Calculated properties

γ-MoC (P-6m2), +3% biaxial strain in the (10-10) plane | PBEsol+DMFT | maximum long-time d-shell magnetic moment in the paramagnetic phase: 0.000 μ_B | largest instantaneous d-shell moment m<sub>inst</sub>: 1.711 μ_B | quasiparticle mass enhancement: 1.063
Ga<sub>5</sub>N<sub>2</sub>P<sub>2</sub>As (Imm2) | LDA | effective mass of electrons: 0.07 mₑ
Be<sub>4</sub>Se<sub>3</sub>O (Amm2) | AM05 | hole conductivity effective mass (directional harmonic mean): 0.406 mₑ
Ba<sub>2</sub>CuNiGe<sub>6</sub> (Amm2), 8 GPa | PBEsol | mean atomic volume: 18.4 Å^3/atom
SrBiAsO<sub>6</sub> (P312), -1.2% isotropic strain within the (0001) plane | HSE06 | strain perpendicular to the (0001) plane: 1.067 %
ZrRu<sub>2</sub>Ge (P4/mmm) | r2SCAN (remark: without LO-TO splitting) | ω<sub>max</sub>(Γ): 246 cm⁻¹
SrSiP<sub>2</sub> (I-42d) | HISS | calculated energy band gap: 2.33 eV
chalcopyrite ZnGeP2 (I-42d), +3.6% biaxial strain in the (001) plane | HSE06 | calculated min. direct gap: 1.672 eV; vs experiment: unstrained ZnGeP2 (chalcopyrite, I-42d): smallest direct gap = 2.34 eV (298 K, at Gamma)
ScNiAl<sub>2</sub> (Cmcm) | HSE06 | calculated energy band gap: 0.00 eV
TiMnTe4 (P-3m1), at 1.5 GPa | r2SCAN+rVV10 | minimum optical phonon frequency ω<sub>min</sub> at the Γ point (imaginary modes negative): 27.46 cm⁻¹
ZrTaC<sub>2</sub> (R-3m) | r2SCAN+SOC | mean atomic volume: 12.0 Å^3/atom
MgZrNi<sub>4</sub> (F-43m) | vdW-DF-C09 | mean atomic volume: 12.9 Å^3/atom
Ti<sub>5</sub>Ru<sub>4</sub>Al (P4/mmm) | LDA (VWN) | electronic density of states near the Fermi level (within about 0.2 eV): 0.513 states/eV per atom
Sc<sub>2</sub>HfInC (P4/mmm) | vdW-DF-cx | minimum optical phonon frequency ω<sub>min</sub> at the Γ point (imaginary modes negative): 123.0 cm⁻¹
LiZnAsO<sub>4</sub> (I-4), at the lattice parameters of LiZnPO<sub>4</sub> | r2SCAN | minimum optical phonon frequency ω<sub>min</sub> at the Γ point (imaginary modes negative): 167.8 cm⁻¹
HfW<sub>4</sub>VN<sub>6</sub> (P3m1) | r2SCAN (remark: not the ground state; doubtful) | electronic density of states near the Fermi level (within about 0.4 eV): 0.577 states/eV per atom
Sc<sub>3</sub>Co<sub>6</sub>ZnIn<sub>2</sub> (C2/m) | PET-OMat-S (machine-learned potential) | minimum optical phonon frequency ω<sub>min</sub> at the Γ point (imaginary modes negative): 73.66 cm⁻¹
Ag4Au2TaNbS8 (P-4m2), -2% biaxial strain in the (001) plane | SevenNet-0+D3(BJ) (machine-learned potential) | minimum optical phonon frequency ω<sub>min</sub> at the Γ point (imaginary modes negative): -42.38 cm⁻¹
SrGeAs2O8 (C2/m) | r2SCAN (remark: doubtful: two programs disagree under PBEsol) | average distance from the As site to its 4 nearest neighbors: 1.690 Å
AlIn<sub>2</sub>GaPSb<sub>3</sub> (Pm) | MACE-MPA-0 (machine-learned potential) | K<sub>0</sub>: 46 GPa
Be<sub>5</sub>SSe<sub>4</sub> (R3m) | r2SCAN-L | heat of formation: -0.93 eV atom⁻¹
CuAl2-type iron digermanide, 3 GPa | PBEsol | minimum optical phonon frequency ω<sub>min</sub> at the Γ point (imaginary modes negative): 148.8 cm⁻¹
ZrScRh<sub>10</sub> (C2/m), under uniaxial strain of -1.5% in the [100] direction | r2SCAN | maximum distance from Zr to its first-shell neighbors: 2.817 Å | average strain perpendicular to the loading direction: 0.542 %
LiInSn<sub>2</sub>O<sub>6</sub> (R3) | SevenNet-0+D3(BJ) (machine-learned potential) | K<sub>0</sub>: 139 GPa